Ba3SrPt8 (space group R3m)
functional: DFT (r2SCAN)
average net Bader charge per Ba atom: 1.24 e
average net Bader charge per Sr atom: 1.40 e
average net Bader charge per Pt atom: -0.64 e

Tl3Cu2Br4Cl2 (space group I4/mmm)
functional: r²SCAN+rVV10
total magnetic moment per atom: 0.02 μ_B/atom

Ce3PuO8 (space group Cmmm)
functional: r²SCAN+U
E_hull: 2 meV/atom
density: 8.21 g/cm3

FeGeF6 (space group P-1)
functional: r²SCAN+U
3d-projected electron count per Fe site in the occupied bands: 6.1
mean energy of the filled iron 3d states measured from the valence band edge: -3.28 eV
4s-projected electron count per Ge site in the occupied bands: 0.5
mean energy of the filled germanium 4s states measured from the valence band edge: -10.37 eV
4p-projected electron count per Ge site in the occupied bands: 0.7
mean energy of the filled germanium 4p states measured from the valence band edge: -7.51 eV